## Si, Fe–Ge defect pair (Fe_i–Ge_Si), charge +1, spin 3/2, about Cs symmetry, nucleus: Si with 4 Si at 2.33 to 2.39 Å and 1 Fe at 2.47 Å, 2.47 Å from the atom with the most spin
HSE results
net spin on the atom (in its Voronoi cell): 0.011 electrons
net s spin on the atom (in its PAW sphere): -0.002 electrons
net p spin on the atom (in its PAW sphere): 0.003 electrons
net d spin on the atom (in its PAW sphere): 0.003 electrons